First-principles data

amorphous HfO2 with 6.7 OH/nm², reaction O-[C3H9Si]* + GaMe3 → O-GaMe2* + [C3H9Si]Me (GaMe3 = trimethylgallium) at a full inhibitor layer of (dimethylamino)trimethylsilane (bound by SiMe3(NMe2) + H* → SiC3H9* + C2H7N; 2.5 per nm²), less one molecule per cell,, A = 1.19 nm² per cell; optB88-vdW//r²SCAN+rVV10 (remark: not checked against measurements; one patch of a glass that a learned potential made); transition-state energy (relative to the separated reactants): 1.25 eV; activation barrier (from the adsorbed state): 2.36 eV; reaction energy (from the separated reactants to the adsorbed products): -0.34 eV; reaction energy (from the separated reactants to the separated products): 0.25 eV
clean TiN(100), H2 adsorbed on a full inhibitor layer of methanesulfonic acid (bound by MeSO3H → CH3SO3* + ½ H2; 5.6 per nm²), A = 1.78 nm² per cell; r²SCAN+rVV10; change in the cell's dipole moment on adsorption (positive if its positive end points outward): 0.01 e Å; change in work function on adsorption: -0.01 eV; zero-point correction to the adsorption energy: 0.05 eV; harmonic entropy of adsorption (250 °C, 1 bar): -68 J/(mol K)
hydroxylated α-cristobalite SiO2(101) (4.9 single silanols/nm²), bis(ethylbenzene)molybdenum adsorbed, A = 1.63 nm² per cell; ωB97M-V//r²SCAN+rVV10 (remark: not checked against measurements); molecular adsorption energy (negative if bound): -1.11 eV